Computed values

Crystal & Symmetry & Method & Net magnetic moment [μB per atom] \\
\hline
alpha-manganese(II) telluride & P6$_{3}$/mmc, hexagonal & LDA & 0.0 \\
Ni$_{4}$CoY & Cmmm, orthorhombic & PBE & 0.5 \\